HexSH adsorbed on Ru(0001), with a quarter layer of O in hcp hollows (2×2), coverage 0.99 per nm², intact by vdW-DF2 -> shortest bond from adsorbate S to surface Ru 2.55 Å
thiophene adsorbed on bare RuAl(110), coverage 1.00 per nm², intact by vdW-DF2 (remark: at best metastable, as a reacted form is lower in r2SCAN+rVV10) -> shortest bond from adsorbate S to surface Ru 2.52 Å